Simulation summary

compound; symmetry; functional; result
Ba2Ag; No. 140; r²SCAN+SOC; density of states within about 0.2 eV of the Fermi level 1.075 states/eV per atom
ZrMoSe2Te2; No. 156; rVV10; "density of states within about 0.2 eV of the Fermi level 0.411 states/eV per atom; shear modulus (Hill average) 22.25 GPa; Young's modulus (Hill average) 55.39 GPa; elastic constant C11 86.15 GPa; elastic constant C12 19.64 GPa; elastic constant C13 19.53 GPa"